Calculated properties

Crystal; Space group; Case; Functional; Result
Ba3Mn2O8 (barium manganate(V)); R-3m, no. 166; (10-11) surface, terminated by a half layer of Ba, with Ba and O beneath; r²SCAN+U; site-projected magnetic moment of the outermost Mn atoms 1.54 μB
MoCr2Sr3O9(10-10) surface; P-3m1, no. 164; terminated by a half layer of O, with SrCrO, 2 O and SrMoO beneath; r²SCAN+U; site-projected magnetic moment of the outermost Cr atoms 1.43 μB
MoGdO4Cl(001) surface; C2/m, no. 12; O-terminated, with Mo beneath; DFT (r2SCAN); site-projected magnetic moment of the outermost Gd atoms 6.87 μB
rhombohedral lanthanum nickel manganite(10-14) surface; R-3, no. 148; terminated by 2 O, with La2NiMnO2 beneath; r²SCAN+U; "site-projected magnetic moment of the outermost Mn atoms 2.61 μB; site-projected magnetic moment of the outermost Ni atoms 1.62 μB"
HfMnO3(10-17) surface; R-3, no. 148; O-terminated, with Mn, O and HfO beneath; r²SCAN+U; site-projected magnetic moment of the outermost Mn atoms 3.98 μB
B2 cobalt aluminide(110) surface; -; CoAl-terminated, with CoAl beneath; DFT (r2SCAN); site-projected magnetic moment of the outermost Co atoms 1.28 μB
MnSr2TeO6(101) surface; I4/m, no. 87; terminated by a half layer of Mn, with O beneath; r²SCAN+U; site-projected magnetic moment of the outermost Mn atoms 3.80 μB
MnSrSeO6(11-20) surface; P312, no. 149; O-terminated, with O and O beneath; r²SCAN+U; site-projected magnetic moment of the outermost Mn atoms 2.33 μB
Pt4Ni3Ta(101) surface; I4/mmm, no. 139; terminated by a half layer of Ni, with Pt, Ni, Pt and Ta beneath; DFT (r2SCAN); site-projected magnetic moment of the outermost Ni atoms 0.65 μB
Y2IrO6; P21/c; (010) surface, ending in O over O and Y; DFT (r2SCAN); site-projected magnetic moment of the outermost Ir atoms 1.02 μB
OsBr4; Pbca; (010) surface, ending in half a plane of Br over half a plane of Br and Os; r²SCAN+rVV10; site-projected magnetic moment of the outermost Os atoms 1.09 μB
V3GaO8(010) surface; Cm, no. 8; V3GaO8-terminated, with V3GaO8 beneath; r²SCAN+U; site-projected magnetic moment of the outermost V atoms 0.75 μB
GdH2 (gadolinium dihydride); Fm-3m, no. 225; (111) surface, H-terminated, with Gd beneath; DFT (r2SCAN); site-projected magnetic moment of the outermost Gd atoms 6.91 μB
Co3GaGe2; P6/mmm; (10-10) surface, ending in half a plane of CoGa over Ge; DFT (r2SCAN); site-projected magnetic moment of the outermost Co atoms 1.54 μB
Rh3GdB2(11-21) surface; P6/mmm, no. 191; terminated by a half layer of Rh, with GdRh2B2 beneath; DFT (r2SCAN); site-projected magnetic moment of the outermost Gd atoms 7.07 μB
Cu2BaO3(001) surface; Cmmm, no. 65; terminated by a half layer of Ba, with Cu2O3 beneath; DFT (r2SCAN); site-projected magnetic moment of the outermost Cu atoms 0.49 μB
YCrO4 (yttrium chromate(V)); I4_1/amd, no. 141; (110) surface, terminated by 2 O, with YCr beneath; DFT (r2SCAN); site-projected magnetic moment of the outermost Cr atoms 0.39 μB
CoNiSi; Pnma; (001) surface, ending in Ni over Si; DFT (r2SCAN); site-projected magnetic moment of the outermost Co atoms 1.49 μB
tetragonal gadolinium molybdate(001) surface; -; O-terminated, with Mo beneath; DFT (r2SCAN); site-projected magnetic moment of the outermost Gd atoms 6.85 μB
Fe5Si3(10-10) surface; P6_3/mcm, no. 193; Si-terminated, with Fe beneath; DFT (r2SCAN); site-projected magnetic moment of the outermost Fe atoms 2.42 μB
Sc2Cu2O5(100) surface; Pna2_1, no. 33; O-terminated, with Cu, Sc and O beneath; DFT (r2SCAN); site-projected magnetic moment of the outermost Cu atoms 0.54 μB
SnCoTeO6(10-12) surface; P-31c, no. 163; terminated by 2 O, with O beneath; r²SCAN+U; site-projected magnetic moment of the outermost Co atoms 2.56 μB
RhSrTeO6(10-10) surface; P-31c, no. 163; terminated by Te (out of RhTe), with a half layer of O, a half layer of O, Rh (out of RhTe) and Sr2O4 beneath; DFT (r2SCAN); site-projected magnetic moment of the outermost Rh atoms 0.53 μB
TlGd(100) surface; P4/mmm, no. 123; terminated by a half layer of Gd, with Tl beneath; DFT (r2SCAN); site-projected magnetic moment of the outermost Gd atoms 7.55 μB
V5Ge(110) surface; Cmmm, no. 65; terminated by a half layer of Ge, with V beneath; DFT (r2SCAN); site-projected magnetic moment of the outermost V atoms 1.38 μB
Rb2Ni(H2P2O7)2·2H2O; P-1; (100) surface, ending in O over H; r²SCAN+U; site-projected magnetic moment of the outermost Ni atoms 1.74 μB
Co5Al3; Cmmm; (110) surface, ending in half a plane of CoAl over CoAl and 2 Co; DFT (r2SCAN); site-projected magnetic moment of the outermost Co atoms 1.61 μB
Ga2Fe5B2(100) surface; Cmce, no. 64; Ga-terminated, with 2 Fe beneath; DFT (r2SCAN); site-projected magnetic moment of the outermost Fe atoms 2.28 μB
Rh5Eu2B4(111) surface; Fmmm, no. 69; terminated by a half layer of Rh, with Eu beneath; DFT (r2SCAN); site-projected magnetic moment of the outermost Eu atoms 6.82 μB
Fe2O9S2(110) surface; C2/m, no. 12; terminated by a half layer of O, with O, S, a half layer of O and Fe beneath; r²SCAN+U; site-projected magnetic moment of the outermost Fe atoms 3.72 μB
ferric phosphate-II(111) surface; -; terminated by a half layer of Fe, with O beneath; r²SCAN+U; site-projected magnetic moment of the outermost Fe atoms 3.83 μB
IrF5 (iridium pentafluoride); C2/c, no. 15; (510) surface, F-terminated, with a half layer of F, a half layer of F, F, 2 Ir and 4 F beneath; r²SCAN+rVV10; site-projected magnetic moment of the outermost Ir atoms 0.83 μB